First-principles data

Calculations on La2Be2O5 (space group C2/c, No. 15) with r2SCAN yield an E_f of -3.37 eV/atom.

Calculations on LiTi4Ta14Re16Bi4 (space group P4/mmm, No. 123) with r2SCAN yield an E_f of -0.44 eV/atom.

With r2SCAN+rVV10, we obtain for CsSeS3 (space group P1, No. 1) an E_f of -0.52 eV/atom.

With r2SCAN+rVV10, we obtain for Hg3Zn3Se4S2 (space group P-42_1m, No. 113) an E_f of -0.55 eV/atom.

Experiment gives GeS (Pnma) a formation enthalpy of -69 kJ/mol (298 K). Calculations on GeS (space group P3m1, No. 156) with r2SCAN+rVV10 yield an E_f of -0.21 eV/atom.

With HSE06, we obtain for Li4ZnTeO6 (space group C2/c, No. 15) an E_f of -1.75 eV/atom.

Calculations on BaAl2Ge2 (space group P-3m1, No. 164) with r2SCAN yield an E_f of -0.48 eV/atom.

With r2SCAN+rVV10, we obtain for Cs3Sc7S12 (space group P31m, No. 157) an E_f of -2.09 eV/atom.

With r2SCAN+rVV10, we obtain for NaLi3TiO4 (space group I4_1/a, No. 88) an E_f of -2.54 eV/atom.

Calculations on Pd9Be7Al2 (space group Cmmm, No. 65) with r2SCAN yield an E_f of -0.62 eV/atom.

Calculations on ZrNbNi6 (space group Pmm2, No. 25) with PBEsol yield an E_f of -0.39 eV/atom.

Calculations on Li2TiTaAl4 (space group P4/mmm, No. 123) with r2SCAN yield an E_f of -0.26 eV/atom.